Simulation summary

| compound | case | functional | remark | result |
|---|---|---|---|---|
| a-Ta2O5 (4.7 OH/nm²) | etch step HCl(g) → Cl (held as an anion, near the surface but with no covalent bond to it) + H (on 1 O) (HCl splitting its H-Cl bond, starting over Ta and O), periodic slab with a lateral area of 1.27 nm² | HSE06-D3(BJ)//r2SCAN+rVV10 | one patch of a glass that a learned potential made; the surface is metastable, as it has a lower form | calculated electronic band gap of the thin slab prior to the step, with surface states included 4.80 eV; slab HOMO energy vs. vacuum before the reaction step -7.42 eV; pre-reaction lowest unoccupied energy level of the slab with respect to vacuum -2.62 eV; calculated energy gap Eg of the thin slab with its surface states after reaction, before product desorption 4.59 eV |
| Si(111), with one H on each top Si atom | etch step (*Si)3SiH + Br(g) → (*Si)3Si• + HBr(g) (Br• taking H), 1.15 nm² cell | HSE06-D3(BJ)//r2SCAN+rVV10 | its k-points omit Γ, so the gap may be too wide | calculated electronic band gap of the thin slab prior to the step, with surface states included 1.85 eV; slab HOMO energy vs. vacuum before the reaction step -5.27 eV; pre-reaction lowest unoccupied energy level of the slab with respect to vacuum -3.42 eV; calculated gap between the highest occupied and lowest unoccupied levels of the thin slab, surface states included, after the step and loss of any gaseous product 1.50 eV; position of the slab's highest occupied electronic level after the step and loss of any gaseous product (vacuum level set to zero) -5.30 eV; vacuum-referenced energy of the slab's lowest unoccupied state after reaction and desorption of any volatile product -3.80 eV |
| (101) face of α-cristobalite (SiO2) bearing 4.9 single silanols (≡Si–OH) per square nanometre | reaction O-InMe2* + H2Se → O-InMe(SeH)* + CH4 (co-reactant's ligand exchange; following O-H* + InMe3 → O-InMe2* + CH4; the grafted In is bonded to one O and one OH of the surface), periodic cell with a 1.63 nm² cross section | r2SCAN+rVV10 | - | calculated thin-slab band gap with surface states for the starting surface 5.19 eV; calculated thin-slab band gap including surface states at the transition state 4.89 eV; calculated electronic gap of the thin slab model with its surface states following the reaction and release of any volatile product 4.78 eV |
| hydroxylated α-Al2O3(0001) with 15.3 bridging OH per nm² | reaction O-H* + AlH3(NMe3) → O-AlH2(NMe3)* + H2 (first ligand exchange), periodic cell with a 1.37 nm² cross section | HSE06-D3(BJ)//r2SCAN+rVV10 | - | calculated thin-slab band gap with surface states for the starting surface 5.65 eV; slab HOMO energy vs. vacuum before reaction -6.32 eV; lowest unoccupied energy level of the starting slab with respect to vacuum -0.67 eV; calculated electronic gap of the thin slab model with its surface states following the reaction and release of any volatile product 5.41 eV; ε_HOMO of the product slab relative to the vacuum level after removal of any volatile product -5.93 eV; E_LUMO − E_vac of the slab after reaction, with any gaseous byproduct removed -0.51 eV |
| H/Ge(111) at a coverage of one H on every top-layer Ge atom | etch step (*Ge)SiI3 + H(g) → *Ge• + SiHI3(g) (H• breaking the last Si-Ge back bond, from the Si side), periodic slab with a lateral area of 1.25 nm² | HSE06-D3(BJ)//r2SCAN+rVV10 | its k-points omit Γ, so the gap may be too wide | calculated electronic band gap of the thin slab prior to the step, with surface states included 1.82 eV; slab HOMO energy vs. vacuum before the reaction step -5.10 eV; pre-reaction lowest unoccupied energy level of the slab with respect to vacuum -3.28 eV; calculated gap between the highest occupied and lowest unoccupied levels of the thin slab, surface states included, after the step and loss of any gaseous product 0.91 eV; position of the slab's highest occupied electronic level after the step and loss of any gaseous product (vacuum level set to zero) -4.88 eV; vacuum-referenced energy of the slab's lowest unoccupied state after reaction and desorption of any volatile product -3.97 eV |
| hydrogen-passivated Si0.5Ge0.5(100)-2×1 surface with a single H bonded to every dimer atom | etch step (*GeH)(*Si)2SiH + Cl2(g) → (*GeH)(*Si)SiHCl + *SiCl (Cl2 breaking the Si-Si back bond), initial coordination shell of Si: H at 1.49 Å, two Si at 2.35 and 2.36 Å, Ge at 2.46 Å, rupture of the 2.36 Å bond, supercell area 1.22 nm² | HSE06-D3(BJ)//r2SCAN+rVV10 | its k-points omit Γ, so the gap may be too wide; one random arrangement of the alloy | calculated electronic band gap of the thin slab prior to the step, with surface states included 2.07 eV; slab HOMO energy vs. vacuum before the reaction step -5.26 eV; pre-reaction lowest unoccupied energy level of the slab with respect to vacuum -3.19 eV; calculated gap between the highest occupied and lowest unoccupied levels of the thin slab, surface states included, after the step and loss of any gaseous product 2.13 eV; position of the slab's highest occupied electronic level after the step and loss of any gaseous product (vacuum level set to zero) -5.59 eV; vacuum-referenced energy of the slab's lowest unoccupied state after reaction and desorption of any volatile product -3.47 eV |
| NH2/NH-terminated β-Si3N4(0001) (6.0 and 6.0 nm⁻², respectively) | reaction N-H* + N-AlMe(OiPr)* → (N)2Al(OiPr)* + CH4 (later ligand exchange; following N-H* + AlMe2(OiPr) → N-AlMe(OiPr)* + CH4; the grafted Al is bonded to one N and two NH2 of the surface), periodic cell with a 1.50 nm² cross section | HSE06-D3(BJ)//r2SCAN+rVV10 | other bonds change too | calculated thin-slab band gap including surface states at the transition state 4.25 eV; calculated electronic gap of the thin slab model with its surface states following the reaction and release of any volatile product 4.22 eV; ε_HOMO of the product slab relative to the vacuum level after removal of any volatile product -5.04 eV; E_LUMO − E_vac of the slab after reaction, with any gaseous byproduct removed -0.82 eV |
| GeO2(110) (rutile, P4_2/mnm, clean surface) | etch step Cl2(g) → Cl (on 1 Ge) + Cl (on 1 O) (Cl2 breaking its Cl-Cl bond), periodic slab with a lateral area of 1.07 nm² | HSE06-D3(BJ)//r2SCAN+rVV10 | sensitive to the slab's thickness | calculated electronic band gap of the thin slab prior to the step, with surface states included 3.49 eV; slab HOMO energy vs. vacuum before the reaction step -9.17 eV; pre-reaction lowest unoccupied energy level of the slab with respect to vacuum -5.68 eV; calculated band gap of the thin slab at the transition state, including surface states 2.99 eV; calculated energy gap Eg of the thin slab with its surface states after reaction, before product desorption 3.08 eV |